Computed values

[PET-OMAD-S (machine-learned potential)] Nb2CuAl (I4/mmm) (remark: doubtful: it relaxed to a cell whose proportions differ from the given one's by over 8%; without LO-TO splitting): highest Γ-point phonon frequency = 347 cm-1